DFT results

compound & case & theory & remark & ground-state q_Bader(Ge) [e] & net Bader charge of the core-ionized germanium atom, core-hole charge included [e] \\
\hline
Ge(100)-(2×1) slab with one OH at the same end of every dimer in a row and one H at the opposite end & surface Ge atom (bonded to 3 Ge, and to Cl of the adsorbate; 1.7 Å below the adsorbate-free surface's top heavy atom) beside reacted ZrCl4 (split into Cl3HOZr (with OH from the slab, on O) and Cl (on Ge)), at a coverage of 0.78/nm² & r2SCAN on r2SCAN+rVV10 geometries & other products may be lower & 0.43 & 0.17 \\